First-principles data

Formula & System & Theory & Remark & ΔE of dissociation at 0 K [eV] \\
\hline
gas-phase dissociation SnCl(OMe)⁺ → SnCl + OCH3⁺ (rearranged) & - & ωB97M-V//ωB97X-D3(BJ) & not checked against measurements & 1.26 \\
gas-phase dissociation SnCl2(NHMe2)⁺ → SnCl(NHMe2)⁺ + Cl & - & ωB97M-V//ωB97X-D3(BJ) & not checked against measurements & 1.69 \\
gas-phase reaction CoF(OH)⁻ → CoF⁻ + OH & - & ωB97M-V//ωB97X-D3(BJ) & not checked against measurements & 4.41 \\
AlBr$_{3}$(CO)⁺ → CO⁺ + AlBr$_{3}$ (gas phase) & - & ωB97M-V//ωB97X-D3(BJ) & not checked against measurements & 4.67 \\
gas-phase dissociation Te(NMe2)⁻ → Te⁻ + NMe2 & - & ωB97M-V//ωB97X-D3(BJ) & not checked against measurements & 1.54 \\
O⁻ formation from gas-phase TiO(OH)⁻ by neutral loss of Ti(OH) & - & ωB97M-V//ωB97X-D3(BJ) & not checked against measurements; unsure, as CCSD(T) disagrees; a ground state's spin is unsure & 6.39 \\
unimolecular decomposition of the free LaF cation to F + La⁺ & - & ωB97M-V//ωB97X-D3(BJ) & not checked against measurements; an atom's spin-orbit lowering may be too small & 6.65 \\
I loss from SiHI⁺ to give SiH⁺ in the gas phase & - & ωB97M-V//ωB97X-D3(BJ) & not checked against measurements & 1.91 \\
gas-phase dissociation Zr(OtBu)4⁺ → Zr(OtBu)3⁺ + OtBu & - & ωB97M-V//ωB97X-D3(BJ) & not checked against measurements & 2.09 \\
dissociation of gaseous AlCl3⁺ into AlCl2 and Cl⁺ & - & ωB97M-V//ωB97X-D3(BJ) & not checked against measurements & 6.61 \\
gas-phase dissociation SiCpF2⁺ (rearranged) → SiF2⁺ + Cp & - & ωB97M-V//ωB97X-D3(BJ) & not checked against measurements & 5.06 \\
gas-phase dissociation ZrCpF3⁺ → ZrF3⁺ + Cp & - & ωB97M-V//ωB97X-D3(BJ) & not checked against measurements & 2.84 \\
gas-phase dissociation InH3(NMe3)⁺ (in loosely held pieces) → InH2(NMe3)⁺ + H & - & ωB97M-V//ωB97X-D3(BJ) & not checked against measurements & 0.03 \\
gas-phase dissociation WMe4⁻ → WMe3⁻ + CH3 & - & ωB97M-V//ωB97X-D3(BJ) & not checked against measurements; spin-contaminated & 2.90 \\
the gas-phase dissociation 1,4-C6H4(NH2)2⁺ → C6H6N (SMILES Nc1cc[c]cc1) + NH2⁺ & parent molecule: 1,4-diaminobenzene & ωB97M-V//ωB97X-D3(BJ) & not checked against measurements & 8.98 \\
Cl⁻ formation from gas-phase PH$_{2}$Cl⁻ by neutral loss of PH$_{2}$ & - & ωB97M-V//ωB97X-D3(BJ) & not checked against measurements & 0.41 \\